With DD-RSH-CAM, we obtain for Li on the Al site (Li_Al) in luzonite Ga0.75Al0.25As (space group P-43m, No. 215) (chemically ordered alloy) a minimum Li–As interatomic distance in charge state -1 of 2.40 Å, a Li dopant offset from the lattice site at q = -1 of 0.02 Å, a minimum Li–As interatomic distance in charge state -2 of 2.40 Å and a Li dopant offset from the lattice site at q = -2 of 0.01 Å.